Computed values

| compound | system | functional | remark | result |
|---|---|---|---|---|
| o-Hf$_{0.5}$Zr$_{0.5}$O$_2$ layer with TiN(111) contacts on both sides and a surplus of 5.6 O atoms per nm² | Ti atom (bonded to 3 N at 1.98 to 2.09 Å, 2 O at 2.17 to 2.18 Å and 1 Cl at 2.43 Å; bonded to the added Cl; in the electrode's outer plane that the polarization points away from) at Cl on O's site (1.6 Å into the orthorhombic Hf0.5Zr0.5O2 from the electrode's outer plane that the polarization points away from) in a stack | LAK ΔSCF on r2SCAN geometries | atoms' shifts narrowly missed their lab check; one small model of the interface; the oxide has a head-to-head domain wall | ΔE$_B$(Ti 2p) relative to the same atom in the defect-free system -0.42 eV |
| TiN(001)/m-HfO$_2$(010)/TiN(001) stack with 3.7 extra O atoms per nm² | Ti atom (bonded to 4 N at 1.96 to 2.12 Å and 1 O at 2.09 Å; 3.2 Å from the defect's centre; in the electrode's outer plane) at Al on N's site (2.4 Å into the monoclinic HfO2(010) from the electrode's outer plane) in a stack | r2SCAN ΔSCF | atoms' shifts narrowly missed their lab check; one small model of the interface; includes a wider rearrangement of the stack; atoms move off their sites | ΔE$_B$(Ti 2p) relative to the same atom in the defect-free system -0.62 eV |
| anatase titanium(IV) oxide | magnesium substituting for titanium (Mg$_{\mathrm{Ti}}$), charge 0, atom: Ti with 6 O at 1.78 to 2.03 Å, 3.2 Å from the defect | HSE06 ΔSCF on r2SCAN geometries | such values missed their lab check, which had only other elements; metastable, as the same atoms form a lower defect | Ti 2p core-level binding energy shift from the defect-free crystal -0.30 eV |
| amorphous HfO2 and amorphous SiO2 between TiN(001) electrodes with 1.7 more O per nm² | Ti atom (bonded to 6 N at 1.88 to 2.41 Å; bonded to the added N; 0.3 Å outside the electrode's outer plane against the amorphous HfO2) at interstitial N (2.1 Å into the amorphous HfO2 from the electrode's outer plane) in a stack | LAK ΔSCF on r2SCAN geometries | atoms' shifts narrowly missed their lab check; one small model of the interface; includes a wider rearrangement of the stack | ΔE$_B$(Ti 2p) relative to the same atom in the defect-free system 0.74 eV |